First-principles data

When Tl3Mg2Br7 (space group Cmmm) is calculated with r²SCAN+rVV10, the electron mass (along b) is 0.42 m_e, the electron mass (along c) is 0.50 m_e and the electron mass (along a) is 0.55 m_e.
When RbAgMoCl6 (space group P312) is calculated with r²SCAN+U+rVV10, the electron mass (in the ab plane) is 1.1 m_e and the electron mass (along c) is 4.3 m_e.